Computed values

r2SCAN meta-GGA gives a Mo interstitial defect (Mo$_\text{i}$) in GaN (in its lowest form at each charge) (remark: not checked against measurements) an algebraically smallest eigenvalue of P$_{ij}$, the elastic dipole tensor, in the +1 charge state with E$_{F}$ at the valence-band edge (positive if the crystal expands) of 17.9 eV, an elastic dipole tensor, middle principal component, q = +1, E$_{F}$ at VBM, positive if the defect expands the lattice of 25.5 eV and a maximum eigenvalue of the elastic dipole tensor P$_{ij}$ for q = +1 and E$_{F}$ = E$_{VBM}$ (positive = expansive) of 25.5 eV.